Computed values

Q: What does r2SCAN give for Cu6Ge in R-3m (at 2 GPa)?
A: The lattice parameter a is 4.061 Å, the length of lattice vector c is 17.45 Å, the ρ_calc is 9.075 g/cm^3, the mean nearest-neighbour distance is 2.460 Å, the minimum distance from Ge to its nearest neighbors is 2.490 Å and the d_max from Ge to its first coordination shell is 2.498 Å.

Task: estimate the PET-OMAD-S (machine-learned potential) result for monoclinic Pb7SnS6Se2 in C2/m ((100) in-plane biaxial strain of -0.5%).
Answer: strain energy 0.245 meV per atom and mean in-plane stress (negative in compression) -0.284 GPa